Simulation summary

compound, space group, case, observed, theory, remark, result
theta-tantalum nitride(11-20), -, 7.4 Å slab, -, r²SCAN, -, density of states N(E) averaged over approximately E_F ± 0.2 eV 0.487 states/eV per atom
trigonal Zr2TiN3, "P-3m1, #164", "Hf atom occupying a Zr lattice site (Hf_Zr), x_Hf = 25%", -, PBEsol, doubtful, ⟨d⟩ from the doped site to its 6 NNs 2.217 Å; relative change in volume per atom -0.644 %
monoclinic ordered In0.6Ga0.4Sb(1 0 0), "C2, #5", 15.1 Å slab, -, PBEsol, -, ionization energy 4.73 eV
rhombohedral GaSbSe2Te, "R3m, #160", "nanosheet, 2-layer", -, LDA, doubtful, E_vac − E_F 5.49 eV
orthorhombic nickel monosilicide(0 1 0), "Pmmn, #59", 16.4 Å slab, -, LDA, doubtful: it includes the strain energy of another functional's geometry, surface energy σ 2.00 J m⁻²
monoclinic ordered Sn0.2Ge0.8Se0.4Te0.6(0 1 0), "Cm, #8", 8.2 Å slab, -, PBEsol, -, surface energy σ 0.32 J m⁻²
HfZrTi2Si8, C222, "neutral Si vacancy (next to 2 Hf, 9 Si and 3 Ti), 36-atom cell, from the pure elements", -, PBEsol, -, ΔE_f 2.61 eV
tetragonal CaBe2Ge2(1 0 0), "P4/nmm, #129", 6.0 Å slab, -, PBEsol+D3, doubtful: it includes the strain energy of another functional's geometry, surface energy σ 1.32 J m⁻²
orthorhombic Ca6N2AsP, "Pmn21, #31", -, -, PBEsol, -, atomic volume 20.6 Å³/atom
orthorhombic InGaAlSb3, "Imm2, #44", "Ge atom occupying a Sb lattice site (Ge_Sb) (next to 2 Ga and 2 In), x_Ge = 6.67%", -, LDA, -, theoretical energy separation between the highest filled and lowest empty states 0.000 eV
hexagonal lanthanum oxysulfide(11-20), "P-3m1, #164", 6.1 Å slab, -, PBE, -, mean NN distance 2.444 Å; distance between the top and bottom atomic planes of the slab 4.186 Å; minimum atomic pair distance r_min 2.274 Å
tetragonal WGeSi(1 1 0), "I4mm, #107", 6.9 Å slab, -, PBEsol, -, surface energy σ 2.21 J m⁻²
monoclinic ordered Mg0.4Zn0.4Cd0.2O, "Cm, #8", -, -, PBEsol, -, theoretical bandgap 1.07 eV
NbReS4, -, "Ta atom occupying a Nb lattice site (Ta_Nb) in a sheet, x_Ta = 25%", -, PBEsol, -, E_vac − E_CBM 4.40 eV
TaVO5, P21/m, "(010) surface, 5.6 Å film", -, r²SCAN, -, mean NN distance 1.760 Å; distance between the top and bottom atomic planes of the slab 5.493 Å; minimum atomic pair distance r_min 1.570 Å
rhombohedral GaSbTe3, "R3m, #160", "nanosheet, 3-layer", -, PBE+D3(BJ), doubtful, density of states N(E) averaged over approximately E_F ± 0.2 eV 0.329 states/eV per atom
Pt2GeSi, P4mm, -, -, MACE-MPA-0 (machine-learned potential), -, atomic volume 15.3 Å³/atom
ScAlP2, P3m1, "Si substituting for P (next to 1 Al and 3 Sc), 5.56% Si", -, optB88-vdW, -, net magnetic moment of the simulation cell (spin only) 0.997 μ_B; largest single-site spin moment (m_max) 0.184 μ_B
trigonal VTaNbC3, "P3m1, #156", "neutral Ta on the Nb site (Ta_Nb), 24-atom host supercell", -, MS2, -, density of states N(E) averaged over approximately E_F ± 0.4 eV 0.383 states/eV per atom
ScGe2SbSe5, -, nanosheet, -, BLYP, doubtful, E_vac − E_CBM 5.19 eV
phenacite-type germanium nitride, -, "neutral interstitial Ge (Ge_i), nitrogen-rich, 42 atoms/cell", -, PET-OMat-S (machine-learned potential), -, ΔE_f 4.06 eV
cubic nickel disilicide, "Fm-3m, #225", -, "a = 5.395 Å (fluorite), density = 4.803 g/cm³ (cubic)", PBE, -, unit-cell parameter a 5.449 Å; volumetric mass density 4.715 g cm⁻³; mean NN distance 2.360 Å; mean nearest-neighbour (NN) distance of nickel for a coordination number of 8 2.360 Å
orthorhombic Hf2TiN3(0 0 1), "Immm, #71", 18.7 Å slab, -, PBEsol, -, density of states N(E) averaged over approximately E_F ± 0.2 eV 0.481 states/eV per atom
Mo2Pt4NiSi5, Pm, -, -, PBEsol, -, atomic volume 14.4 Å³/atom